DFT results

a-InGaZnO (In:Ga:Zn = 4:1:1), O atom (bonded to 3 In and 1 Zn; 3.45 Å from the defect) at an O vacancy holding two H (charge +2; as one H on metal and a hydroxyl; the missing O was bonded to 2 In, 1 Ga and 1 Zn; nearest metals In at 1.6 Å, Ga at 2.4 Å, In at 2.5 Å, Zn at 2.8 Å and In at 3.7 Å)
functional: r²SCAN
remark: such values missed their lab check; a learned potential made the glass; the sign means little, as η is near 1
NQCC C_Q for ¹⁷O: 1.37 MHz
electric field gradient asymmetry parameter: 0.96